{"compound": "tetragonal Ta2MnCo", "space_group": "P4/mmm", "method": "PBEsol+DMFT", "largest lasting moment of a d shell in the paramagnet [μB]": 0.884, "largest instantaneous moment of a d shell [μB]": 1.793}